Relaxed structures from a DFT study of these cases:
- interstitial Ar in Ti5Si3 (P63/mcm)
- a neutral Si vacancy in Ti5Si3 (P63/mcm)
- Ar trapped at a vacancy of Si in Ti5Si3 (P63/mcm)
- a neutral Ti vacancy in Ti5Si3 (P63/mcm); the lowest of the inequivalent Ti sites
- Ar trapped at a vacancy of Ti in Ti5Si3 (P63/mcm); the lowest of the inequivalent Ti sites
- Ar migration by the interstitial mechanism in Ti5Si3 (P63/mcm)

They can include metastable forms, forms that only their symmetry keeps from distorting, and reference structures, such as a clean host or a free molecule. Many lattices were held, and may come from another functional. Learned potentials proposed many of the starting structures, and made any amorphous part.

A supercell (1 Ar, 54 Si and 90 Ti atoms), relaxed in r2SCAN:
145
Lattice="11.1739 -6.4512 0 0 -12.9025 0 0 0 -15.3383" pbc="T T T"
Ti 10.241 -17.738 -14.054
Si 8.911 -15.433 -14.072
Ti 6.527 -14.501 -14.056
Ti 1.868 -12.902 -14.055
Si 4.529 -12.902 -14.072
Ti 9.294 -12.903 -14.056
Ti 6.528 -11.307 -14.056
Si 1.434 -10.418 -14.069
Si 8.909 -10.373 -14.072
Ti 10.24 -8.069 -14.054
Si 8.306 -6.451 -14.069
Si 1.435 -2.485 -14.07
Si 5.203 -9.011 -14.017
Si 0.771 -6.451 -14.016
Si 5.201 -3.893 -14.016
Ti 2.712 -8.205 -13.919
Ti 5.749 -6.451 -13.919
Ti 2.712 -4.698 -13.918
Ti 3.706 -10.76 -12.775
Ti 0.003 -8.622 -12.775
Ti 7.466 -8.59 -12.775
Ti 0.002 -4.28 -12.774
Ti 7.466 -4.313 -12.775
Ti 3.706 -2.142 -12.774
Si 9.715 -16.828 -11.488
Si 5.989 -15.433 -11.52
Ti 8.383 -14.519 -11.506
Si 2.915 -12.903 -11.488
Ti 5.581 -12.902 -11.507
Si 10.371 -12.903 -11.52
Ti 0.925 -11.3 -11.493
Ti 8.383 -11.284 -11.507
Si 5.988 -10.371 -11.52
Si 9.716 -8.976 -11.488
Ti 4.654 -8.061 -11.492
Ti 1.864 -6.451 -11.492
Ti 9.323 -6.451 -11.492
Ti 4.654 -4.84 -11.492
Ti 0.924 -1.6 -11.493
Si 2.26 -8.989 -11.445
Si 6.655 -6.452 -11.445
Si 2.258 -3.912 -11.444
Ti 7.448 -17.193 -10.217
Ti 3.735 -15.047 -10.217
Ti 11.165 -15.047 -10.217
Ti 3.734 -10.758 -10.217
Ti 11.164 -10.758 -10.217
Ti 7.449 -8.613 -10.218
Ti 6.519 -14.514 -8.951
Ti 9.309 -12.903 -8.951
Ti 6.52 -11.293 -8.951
Ti 10.243 -17.742 -8.943
Si 8.909 -15.43 -8.945
Ti 1.863 -12.903 -8.943
Si 4.533 -12.902 -8.945
Si 1.46 -10.373 -8.947
Si 8.907 -10.377 -8.945
Si 5.186 -8.983 -8.937
Ti 2.795 -8.062 -8.941
Ti 10.243 -8.065 -8.943
Si 0.803 -6.451 -8.937
Ti 5.584 -6.451 -8.941
Si 8.253 -6.451 -8.948
Ti 2.796 -4.843 -8.941
Si 5.185 -3.921 -8.937
Si 1.461 -2.531 -8.947
Ti 7.451 -17.202 -7.67
Ti 11.172 -15.054 -7.67
Ti 3.725 -15.049 -7.67
Ti 3.724 -10.756 -7.67
Ti 11.171 -10.751 -7.67
Ti 7.452 -8.603 -7.67
Si 9.715 -16.826 -6.394
Si 5.989 -15.432 -6.392
Ti 8.38 -14.515 -6.397
Si 2.916 -12.903 -6.394
Ti 5.586 -12.902 -6.397
Si 10.37 -12.903 -6.392
Ti 0.93 -11.291 -6.389
Ti 8.381 -11.289 -6.397
Si 5.988 -10.371 -6.392
Si 2.264 -8.982 -6.402
Si 9.716 -8.977 -6.394
Ti 4.653 -8.06 -6.398
Ti 1.865 -6.451 -6.398
Si 6.646 -6.452 -6.403
Ti 9.314 -6.451 -6.389
Ti 4.654 -4.841 -6.398
Si 2.263 -3.92 -6.403
Ti 0.929 -1.609 -6.389
Ti 3.715 -10.758 -5.122
Ti 0.001 -8.613 -5.122
Ti 7.459 -8.596 -5.122
Ti 0 -4.29 -5.122
Ti 7.458 -4.307 -5.122
Ti 3.715 -2.145 -5.122
Si 8.908 -15.429 -3.852
Si 4.534 -12.902 -3.852
Si 8.907 -10.378 -3.852
Si 5.191 -8.991 -3.894
Si 0.795 -6.451 -3.894
Si 5.189 -3.914 -3.894
Ti 10.241 -17.738 -3.834
Ti 6.524 -14.506 -3.847
Ti 1.868 -12.903 -3.833
Ti 9.3 -12.903 -3.847
Ti 6.525 -11.302 -3.847
Si 1.46 -10.372 -3.82
Ti 2.795 -8.063 -3.848
Ti 10.24 -8.069 -3.833
Ti 5.585 -6.452 -3.848
Si 8.252 -6.451 -3.82
Ti 2.795 -4.841 -3.848
Si 1.462 -2.532 -3.82
Ti 7.447 -17.183 -2.565
Ti 3.743 -15.044 -2.565
Ti 11.158 -15.041 -2.565
Ti 3.743 -10.761 -2.565
Ti 11.157 -10.764 -2.565
Ti 7.448 -8.622 -2.565
Ti 4.736 -8.204 -1.419
Ti 1.701 -6.451 -1.418
Ti 4.736 -4.7 -1.42
Si 9.713 -16.823 -1.268
Si 6.015 -15.387 -1.27
Ti 8.382 -14.518 -1.286
Si 2.92 -12.903 -1.268
Ti 5.581 -12.903 -1.285
Si 10.318 -12.903 -1.27
Ti 0.923 -11.304 -1.284
Ti 8.383 -11.285 -1.285
Si 6.014 -10.417 -1.27
Si 2.249 -9.009 -1.323
Si 9.714 -8.981 -1.268
Si 6.678 -6.452 -1.323
Ti 9.329 -6.451 -1.284
Si 2.246 -3.891 -1.323
Ti 0.921 -1.595 -1.284
Ti 3.724 -10.734 -0.001
Ti 0.016 -8.592 0
Ti 7.433 -8.591 -0.001
Ar 3.726 -6.447 0
Ti 0.016 -4.311 0
Ti 7.433 -4.31 0
Ti 3.725 -2.17 0

A supercell (1 Ar, 53 Si and 90 Ti atoms), relaxed in r2SCAN:
144
Lattice="11.1739 -6.4512 0 0 -12.9025 0 0 0 -15.3383" pbc="T T T"
Ti 3.742 -15.015 -15.322
Ti 3.734 -10.753 -15.331
Ti 11.135 -10.748 -15.322
Ti 7.446 -8.609 -15.331
Ti 10.249 -17.75 -14.067
Si 8.91 -15.431 -14.055
Ti 6.518 -14.513 -14.061
Ti 1.868 -12.889 -14.055
Ti 9.311 -12.901 -14.061
Ti 6.518 -11.289 -14.056
Si 1.461 -10.372 -14.061
Si 5.184 -8.977 -14.058
Ti 2.792 -8.073 -14.071
Ti 10.229 -8.062 -14.056
Si 0.809 -6.454 -14.073
Ti 5.596 -6.453 -14.071
Si 8.252 -6.451 -14.061
Si 5.186 -3.927 -14.073
Si 1.452 -2.513 -14.092
Si 4.536 -12.895 -14.048
Si 8.901 -10.375 -14.048
Ti 2.81 -4.866 -13.844
Ti 7.449 -17.199 -12.779
Ti 11.171 -15.05 -12.779
Ti 3.725 -10.748 -12.777
Ti 7.447 -8.599 -12.777
Ti 0.013 -4.301 -12.787
Ti 3.719 -2.161 -12.787
Si 9.714 -16.824 -11.506
Si 5.992 -15.425 -11.502
Ti 8.38 -14.513 -11.502
Si 2.918 -12.901 -11.505
Ti 5.585 -12.898 -11.5
Si 10.363 -12.901 -11.502
Ti 0.931 -11.289 -11.503
Ti 8.378 -11.285 -11.5
Si 5.987 -10.368 -11.5
Si 2.262 -8.976 -11.505
Si 9.714 -8.977 -11.505
Ti 4.65 -8.053 -11.507
Ti 1.859 -6.445 -11.501
Si 6.644 -6.447 -11.505
Ti 9.312 -6.45 -11.503
Ti 4.653 -4.832 -11.501
Ti 0.935 -1.618 -11.521
Si 2.261 -3.915 -11.438
Ti 7.451 -17.199 -10.224
Ti 11.17 -15.052 -10.224
Ti 3.731 -15.039 -10.223
Ti 11.16 -10.751 -10.223
Ti 3.721 -10.748 -10.224
Ti 7.449 -8.596 -10.224
Ti 10.241 -17.737 -8.945
Si 8.907 -15.427 -8.947
Ti 6.518 -14.509 -8.946
Ti 1.861 -12.902 -8.946
Si 4.531 -12.894 -8.946
Ti 9.308 -12.899 -8.946
Ti 6.515 -11.284 -8.945
Si 1.456 -10.373 -8.947
Si 8.902 -10.37 -8.947
Si 5.181 -8.973 -8.948
Ti 2.788 -8.061 -8.945
Ti 10.244 -8.062 -8.946
Si 0.799 -6.449 -8.947
Ti 5.588 -6.445 -8.945
Si 8.256 -6.447 -8.947
Ti 2.797 -4.844 -8.944
Si 5.186 -3.916 -8.946
Si 1.462 -2.531 -8.95
Ti 7.451 -17.199 -7.67
Ti 11.17 -15.052 -7.67
Ti 3.73 -15.04 -7.671
Ti 3.721 -10.747 -7.67
Ti 11.161 -10.75 -7.671
Ti 7.448 -8.596 -7.67
Si 9.714 -16.824 -6.386
Si 5.992 -15.425 -6.392
Ti 8.38 -14.513 -6.393
Si 2.919 -12.9 -6.39
Ti 5.585 -12.898 -6.394
Si 10.363 -12.901 -6.392
Ti 0.931 -11.288 -6.392
Ti 8.378 -11.285 -6.394
Si 5.986 -10.367 -6.394
Si 2.262 -8.976 -6.388
Si 9.713 -8.977 -6.39
Ti 4.65 -8.053 -6.389
Ti 9.311 -6.45 -6.392
Ti 1.858 -6.445 -6.393
Si 6.643 -6.446 -6.388
Ti 4.653 -4.831 -6.393
Si 2.26 -3.914 -6.449
Ti 0.933 -1.615 -6.382
Ti 7.449 -17.199 -5.114
Ti 11.171 -15.05 -5.114
Ti 3.725 -10.747 -5.117
Ti 7.446 -8.599 -5.116
Ti 0.012 -4.301 -5.105
Ti 3.72 -2.16 -5.105
Ti 2.808 -4.863 -4.044
Ti 10.249 -17.75 -3.826
Si 8.91 -15.431 -3.838
Ti 6.519 -14.512 -3.834
Ti 1.869 -12.887 -3.841
Si 4.536 -12.894 -3.845
Ti 9.309 -12.901 -3.834
Ti 6.518 -11.288 -3.84
Si 1.461 -10.371 -3.833
Si 8.9 -10.374 -3.845
Si 5.183 -8.976 -3.836
Ti 2.791 -8.072 -3.82
Ti 10.227 -8.062 -3.841
Si 0.807 -6.456 -3.822
Ti 5.596 -6.453 -3.82
Si 8.252 -6.45 -3.833
Si 5.188 -3.926 -3.822
Si 1.448 -2.505 -3.817
Ti 3.742 -15.015 -2.573
Ti 3.734 -10.751 -2.562
Ti 11.135 -10.747 -2.573
Ti 0 -8.61 -2.555
Ti 7.445 -8.608 -2.562
Ti 7.457 -4.304 -2.555
Si 9.718 -16.831 -1.277
Si 5.99 -15.425 -1.278
Ti 8.383 -14.519 -1.276
Si 2.931 -12.889 -1.278
Ti 5.588 -12.902 -1.276
Si 10.364 -12.899 -1.278
Ti 0.929 -11.299 -1.276
Ti 8.381 -11.29 -1.276
Si 5.991 -10.376 -1.278
Si 2.268 -9.033 -1.277
Si 9.699 -8.983 -1.278
Ti 4.658 -8.067 -1.276
Ti 1.801 -6.606 -1.275
Si 6.689 -6.479 -1.277
Ti 9.321 -6.454 -1.276
Ti 4.821 -4.861 -1.275
Ar 2.452 -4.251 -1.316
Ti 0.823 -1.423 -1.276
Ti 0 -8.609 0
Ti 7.456 -4.304 0

A supercell (1 Ar, 54 Si and 89 Ti atoms), relaxed in r2SCAN:
144
Lattice="11.1739 -6.4512 0 0 -12.9025 0 0 0 -15.3383" pbc="T T T"
Ti 3.718 -10.726 -15.323
Ti 0.011 -8.6 -15.331
Ti 7.429 -8.583 -15.323
Ti 0.049 -4.265 -15.328
Ti 7.441 -4.31 -15.33
Ti 3.668 -2.176 -15.328
Si 8.909 -15.431 -14.066
Ti 6.518 -14.512 -14.056
Si 4.526 -12.899 -14.093
Ti 9.308 -12.901 -14.057
Ti 6.513 -11.281 -14.059
Si 8.907 -10.369 -14.093
Ti 2.794 -8.047 -14.052
Si 0.806 -6.441 -14.066
Ti 5.571 -6.444 -14.052
Ti 2.787 -4.828 -14.082
Si 5.174 -3.919 -14.065
Ti 10.242 -17.741 -14.041
Ti 1.853 -12.884 -14.001
Si 1.463 -10.356 -13.997
Si 5.178 -8.97 -14.036
Ti 10.23 -8.047 -14.001
Si 8.236 -6.445 -13.997
Si 1.456 -2.522 -13.946
Ti 7.438 -17.188 -12.773
Ti 3.746 -15.035 -12.774
Ti 11.165 -15.036 -12.773
Ti 3.732 -10.759 -12.769
Ti 11.147 -10.762 -12.774
Ti 7.451 -8.612 -12.769
Si 9.712 -16.822 -11.493
Si 5.992 -15.427 -11.493
Ti 8.378 -14.512 -11.506
Si 2.92 -12.903 -11.483
Ti 5.593 -12.902 -11.506
Si 10.363 -12.903 -11.493
Ti 0.929 -11.289 -11.488
Ti 8.376 -11.295 -11.507
Si 5.989 -10.374 -11.496
Si 2.265 -8.978 -11.506
Si 9.714 -8.981 -11.483
Ti 4.654 -8.062 -11.494
Si 6.642 -6.451 -11.506
Ti 1.862 -6.445 -11.502
Ti 9.312 -6.449 -11.488
Ti 4.65 -4.836 -11.501
Si 2.254 -3.905 -11.534
Ti 0.927 -1.606 -11.461
Ti 3.727 -10.752 -10.222
Ti 0.004 -8.604 -10.223
Ti 7.447 -8.604 -10.221
Ti 0.003 -4.308 -10.224
Ti 7.448 -4.305 -10.223
Ti 3.729 -2.157 -10.224
Si 8.914 -15.441 -8.951
Si 0.811 -6.458 -8.951
Si 5.187 -3.932 -8.951
Si 1.465 -2.538 -8.961
Ti 10.249 -17.753 -8.943
Ti 6.524 -14.521 -8.947
Ti 1.865 -12.909 -8.95
Si 4.534 -12.907 -8.945
Ti 9.313 -12.91 -8.947
Ti 6.52 -11.293 -8.947
Si 1.463 -10.378 -8.946
Si 8.91 -10.38 -8.945
Si 5.185 -8.981 -8.948
Ti 2.796 -8.068 -8.941
Ti 10.246 -8.07 -8.95
Ti 5.589 -6.456 -8.941
Si 8.255 -6.457 -8.946
Ti 2.8 -4.851 -8.948
Ti 3.732 -10.747 -7.673
Ti 0.007 -8.61 -7.671
Ti 7.441 -8.606 -7.673
Ti 0.016 -4.316 -7.683
Ti 7.453 -4.312 -7.671
Ti 3.729 -2.172 -7.683
Si 9.72 -16.836 -6.414
Si 6.005 -15.438 -6.408
Ti 8.386 -14.525 -6.394
Si 2.939 -12.912 -6.447
Ti 5.61 -12.907 -6.4
Si 10.367 -12.919 -6.408
Ti 0.94 -11.302 -6.386
Ti 8.373 -11.312 -6.4
Si 5.992 -10.379 -6.393
Si 2.268 -8.986 -6.385
Si 9.712 -9.001 -6.447
Ti 4.659 -8.07 -6.386
Ti 1.862 -6.454 -6.397
Si 6.648 -6.457 -6.385
Ti 9.317 -6.466 -6.386
Ti 4.658 -4.84 -6.397
Ti 0.933 -1.616 -6.45
Si 2.26 -3.914 -6.349
Ti 7.459 -17.205 -5.108
Ti 11.17 -15.063 -5.108
Ti 3.771 -15.038 -5.135
Ti 3.729 -10.767 -5.113
Ti 11.137 -10.785 -5.135
Ti 7.459 -8.613 -5.113
Ti 1.982 -12.919 -3.977
Ti 10.197 -8.177 -3.978
Si 1.502 -2.602 -4.011
Ti 10.188 -17.648 -3.903
Si 8.898 -15.412 -3.82
Ti 6.527 -14.521 -3.842
Si 4.572 -12.905 -3.827
Ti 9.311 -12.913 -3.842
Ti 6.516 -11.287 -3.836
Si 1.459 -10.389 -3.833
Si 8.89 -10.412 -3.827
Si 5.187 -8.984 -3.82
Ti 2.794 -8.073 -3.838
Si 0.808 -6.456 -3.828
Ti 5.594 -6.456 -3.838
Si 8.267 -6.459 -3.833
Ti 2.814 -4.875 -3.829
Si 5.186 -3.928 -3.828
Ti 0.019 -4.271 -2.581
Ti 3.689 -2.152 -2.581
Ti 3.715 -10.773 -2.549
Ti 0.004 -8.611 -2.547
Ti 7.471 -8.604 -2.549
Ti 7.455 -4.309 -2.547
Ar 0.235 -0.41 -2.165
Si 5.972 -15.433 -1.276
Ti 8.379 -14.512 -1.27
Ti 5.64 -12.897 -1.272
Si 10.379 -12.888 -1.276
Ti 8.348 -11.333 -1.272
Si 5.984 -10.366 -1.282
Si 2.29 -8.943 -1.285
Ti 4.654 -8.061 -1.268
Ti 1.867 -6.45 -1.278
Si 6.599 -6.455 -1.285
Ti 4.652 -4.843 -1.278
Si 2.287 -3.962 -1.31
Si 9.714 -16.825 -1.249
Si 3.02 -12.912 -1.209
Si 9.671 -9.072 -1.209
Ti 1.014 -11.157 -1.139
Ti 9.154 -6.457 -1.139
